Simulation summary

Calculations on the (101) surface of HfPt2 [I4/mmm] (12.7 Å film) with r²SCAN+SOC yield a work function Φ of 4.81 eV.

Calculations on the point defect Te_{Sb} in BaMg2Sb2 [C2/c, monoclinic] (1 out of 16) with HSE06 (remark: doubtful) yield a net magnetic moment of the simulation cell (spin only) of 1 μ_B.

With BEEF-vdW, we obtain for Mg2Y3Ag [P4/mmm, tetragonal] a density of electronic states g(E) within roughly 0.2 eV on either side of the Fermi level of 1.098 states/eV per atom.

Calculations on the (100) surface plane of KSnBr3 [Cmcm, orthorhombic] (t_film = 8.6 Å) with HSE06 yield an E_vac − E_VBM of 5.38 eV.

Calculations on the point defect Te_{Br} (4-fold site) in Na2FeBr4 [Cmmm, orthorhombic] (1 out of 16) with LDA (remark: doubtful) yield a calculated largest spacing between adjacent energy levels near the Fermi level of 0.354 eV.

Calculations on CaNbO3 [R3c, rhombohedral] with MACE-MPA-0 (machine-learned potential) yield a polycrystalline shear modulus in the Voigt-Reuss-Hill approximation of 65.85 GPa, a VRH Young's modulus of 175.5 GPa, a single-crystal elastic constant C11 of 281.9 GPa, a single-crystal elastic constant C12 of 146.6 GPa, a single-crystal elastic constant C13 of 135.6 GPa and a single-crystal elastic constant C33 of 200.7 GPa.

With SCAN0, we obtain for the point defect Ir_{Sc} in wolframite-type ScTaO4 (1 out of 8) a calculated largest spacing between adjacent energy levels near the Fermi level of 4.567 eV and a calculated E_gap (HOMO-LUMO) of 4.567 eV.

With WC, we obtain for the point defect P_{C} in Nb4ZnAlC2 [P-6m2, hexagonal] (1 out of 8) a density of electronic states g(E) within roughly 0.4 eV on either side of the Fermi level of 0.488 states/eV per atom.

With rev-vdW-DF2, we obtain for 2H-NbSe2 a density of electronic states g(E) within roughly 0.4 eV on either side of the Fermi level of 0.741 states/eV per atom.

Calculations on the point defect Cr_{Ti} (15-fold site) in hexagonal Ti5Si3 (1 out of 20) with PBEsol (remark: doubtful) yield a net magnetic moment of the simulation cell (spin only) of 1.604 μ_B.

Calculations on a sheet of Pt3Se4Te2 [Cm] (2 layers) with rVV10 (remark: doubtful) yield an electron affinity (EA) of 4.41 eV.

Calculations on a slab cut parallel to the (001) plane of Mg4Y3Cu2 (roughly 8 angstroms thick, using the ordered phase's crystallographic axes) with WC yield a work function Φ of 2.41 eV.

Calculations on the (010) surface of Y6Au5Sn [Cmmm] (15.2 Å film) with HISS yield a calculated E_gap of 0.00 eV.

With r2SCAN, we obtain for the point defect Pt_{Ag} in AgZn2AlTe4 [I-42m, tetragonal] (1 out of 4) a cell length a of 6.167 angstrom, a unit cell dimension c of 12.31 angstrom, an average distance from the dopant site to its 4 nearest neighbors of 2.641 angstrom and a per-atom volume change ΔV/V0 of -1.149 %.

With r2SCAN, we obtain for the (001) surface of NiSbTe [P213] (12.5 Å film) a calculated E_gap of 0.00 eV.

Calculations on WPd12Sn3 [P4/mmm, tetragonal] with HSE06 yield a density of electronic states g(E) within roughly 0.4 eV on either side of the Fermi level of 0.404 states/eV per atom.

With r2SCAN, we obtain for Ta substituting for V (site 2 of 3) in V3SnO8 [P2] (1 in 6) a density of electronic states g(E) within roughly 0.4 eV on either side of the Fermi level of 0.241 states/eV per atom, a spin polarization P close to the Fermi level of 99.89 %, a net magnetic moment of the simulation cell (spin only) of 6 μ_B and a max. atomic spin moment ms of 1.386 μ_B.

Calculations on ordered Zr0.5Ti0.5C [R-3m, rhombohedral] with HSE12 yield a calculated E_gap of 0.00 eV.

Calculations on a (001) film of La3Ni3Ge2 (about 8 Å thick (on the ordered crystal's own axes)) with vdW-DF2 yield a density of electronic states g(E) within roughly 0.2 eV on either side of the Fermi level of 0.961 states/eV per atom.

With BEEF-vdW, we obtain for the (100) surface plane of Cu7GaSi2 [I4/mmm, tetragonal] (t_film = 4.0 Å) (remark: doubtful) a work function Φ of 4.69 eV.

With SCAN+rVV10, we obtain for the point defect Pb_{S} in orthorhombic InS (1 out of 16) (remark: doubtful: it includes the strain energy of another functional's geometry) an energy of substitution of 3.28 eV.

Calculations on the neutral point defect O_{i} in Cu2NiSnO4 [P2/m, monoclinic] (32-atom supercell) with PBEsol (remark: doubtful: the moment doesn't fit the electron count, so bands are partly filled on this k-mesh) yield a net magnetic moment of the simulation cell (spin only) of 9.473 μ_B and a max. atomic spin moment ms of 1.511 μ_B.

With HSEsol, we obtain for the (001) surface of Na4TlI5 [Immm] (11.5 Å film) an E_vac − E_VBM of 5.59 eV.

With r2SCAN, we obtain for the neutral point defect V_{Ga} (9-fold site) in Zr3RhGa5 [P31m, trigonal] (27-atom cell, μi = μi(pure element)) a formation energy E_f of 1.71 eV.

Calculations on Bi substituting for Se in a sheet of MgPSe3 (1 in 24) with rev-vdW-DF2 (remark: doubtful) yield an E_vac − E_VBM of 5.43 eV.

With HSE06, we obtain for La8Sn5Te [I-4, tetragonal] a density of electronic states g(E) within roughly 0.4 eV on either side of the Fermi level of 0.650 states/eV per atom.

With optB88-vdW, we obtain for Pb3CdS4 [Imm2, orthorhombic] an electron band mass of 0.31 mₑ.

With OFR2, we obtain for the (100) surface plane of Pd4Au2Cu5 [C2/m, monoclinic] (t_film = 12.8 Å) a work function Φ of 4.69 eV.

Calculations on Rh2Pd13 [P-1, triclinic] with HSE06 yield a density of electronic states g(E) within roughly 0.4 eV on either side of the Fermi level of 0.627 states/eV per atom and a spin polarization P close to the Fermi level of -71.05 %.

Calculations on IrNiCu2 [P4mm, tetragonal] with r²SCAN+rVV10 yield a heat of formation of 0.09 eV/atom.

With LDA, we obtain for the point defect Hf_{In} (site 2 of 5) in In5Al2PAs6 [Imm2, orthorhombic] (1 out of 10) (remark: doubtful) a net magnetic moment of the simulation cell (spin only) of 0.000 μ_B and a max. atomic spin moment ms of 0.000 μ_B.

Calculations on the point defect In_{Au} in Pd9Au2Ag [P4/mmm, tetragonal] (dopant: In, 25%) with N12 yield a density of electronic states g(E) within roughly 0.4 eV on either side of the Fermi level of 1.039 states/eV per atom.